Calculated properties

Mo3WPt6Au6 (space group I4mm)
functional: PBEsol
remark: doubtful: it includes the strain energy of another functional's geometry
energy of mixing from Mo2Pt3Au3 and W2Pt3Au3 in the P4mm structure: -9.023 meV/atom